First-principles data

According to HSE, Si hopping along O-Si⁴⁺-O at a Si(111)/SiO2 interface, model A (around 12: Si-O-Si 133° and 130°) has an E_form vs. the atom in crystalline Si of 4.84 eV, an E_final − E_initial for the jump of -1.16 eV and an activation energy for migration of 0.0237 eV. At the PET-MAD (a learned potential) level, Si hopping along O-Sn(for Si⁴⁺)-O at a rough Si(001)/SiO2 interface (around 13: Si-O-Si 132° and 121°) at +6.0% strain shows an E_form vs. the atom in crystalline Si of 0.84 eV and an E_final − E_initial for the jump of 0.188 eV. According to r²SCAN (CP2K, on a learned potential's structure), C migration along the NH–Si⁴⁺–O pathway (NH in place of O) at the Si(001)/SiO2 interface under -3.0% strain (model B, around site 12, Si–O–Si bond angles of 138° and 133°) has an E_form vs. the atom in crystalline Si of 3.58 eV and an E_final − E_initial for the jump of 1.18 eV. According to r²SCAN (VASP, relaxed), the antimony jump along Si(IV)-O-Si(IV) in amorphous SiO2 model A (across bridge 1, Si-O-Si bond angle of 119°) has an E_form vs. the atom in crystalline Si of 3.17 eV and an E_final − E_initial for the jump of -0.348 eV. According to PET-MAD (a learned potential), S hopping along O-Si⁴⁺-CH2(for O) in amorphous SiO2, model E (around 31: Si-O-Si 120° and 120°) at -7.0% strain has an E_form vs. the atom in crystalline Si of 1.01 eV and an activation energy for migration of 2.21 eV. According to PET-MAD (a learned potential), As hopping along O-Si⁴⁺-O at a Si(111)/SiO2 interface, model D (around 5: Si-O-Si 129° and 155°) has an E_form vs. the atom in crystalline Si of 3.43 eV and an E_final − E_initial for the jump of 1.23 eV. At the PET-MAD (a learned potential) level, Ge hopping along Ge(for Si¹⁺)-O-Si³⁺ at a Si(110)/SiO2 interface, model G (across 28: Si-O-Si 150°) at -2.0% strain shows an E_form vs. the atom in crystalline Si of 3.10 eV and an E_final − E_initial for the jump of 1.95 eV. At the PET-MAD (a learned potential) level, Pb diffusion via the O–Si⁴⁺–O path around site 4 (∠Si–O–Si = 128° and 177°) in Si(110)/SiO2 interface model A at a strain of -9.0% shows an E_form vs. the atom in crystalline Si of 0.679 eV and an E_final − E_initial for the jump of -1.50 eV.